HfRuNiSi2 (I-4m2), neutral Hf-on-Ru antisite, 25-atom cell by r2SCAN meta-GGA => N(E) within ~0.4 eV of EF 0.453 states/eV per atom
V5GaGe2 (I4/mcm) by r2SCAN meta-GGA => N(E) within ~0.4 eV of EF 0.770 states/eV per atom
La2Ir3CuP4 (P-4m2), neutral point defect V(La), supercell of 30 atoms by rev-vdW-DF2 => N(E) within ~0.4 eV of EF 0.474 states/eV per atom
delta′-Ti2N (I41/amd), Ta substituting for Ti, 1 in 20 by r2SCAN+SOC => N(E) within ~0.4 eV of EF 0.465 states/eV per atom
HfTe3 (P21/m), point defect Bi(Hf), 1/8 substitution by rVV10 => N(E) within ~0.4 eV of EF 0.397 states/eV per atom
La2Y4Sn3O2 (I4/mmm), neutral O vacancy, 33-atom cell by DFT (PBEsol) (remark: doubtful: the average over energy may be far from the value at the Fermi level itself, and can even change the other way) => N(E) within ~0.4 eV of EF 0.636 states/eV per atom
MgPtTe (F-43m), neutral point defect V(Mg), supercell of 24 atoms by mTASK => N(E) within ~0.4 eV of EF 0.152 states/eV per atom
Mg2Pt3Ga2 (R-3m) by r2SCAN meta-GGA => N(E) within ~0.4 eV of EF 0.223 states/eV per atom
WRu3Si2 (P4/mmm), neutral point defect V(W), supercell of 24 atoms by HSE06 hybrid DFT => N(E) within ~0.4 eV of EF 0.293 states/eV per atom
NpSb (Fm-3m) by HSE06 hybrid DFT => N(E) within ~0.4 eV of EF 1.168 states/eV per atom, degree of spin polarisation around EF 88.55 %, maximum local spin moment 3.640 μB; vs measured: ordered moment 2.5 μB (NaCl type, for Np)
HfV3 (Fm-3m) by PBEsol+SOC => N(E) within ~0.4 eV of EF 1.766 states/eV per atom
RhPdCuAl (F-43m), neutral point defect Cu(Rh), supercell of 32 atoms by N12 => N(E) within ~0.4 eV of EF 0.265 states/eV per atom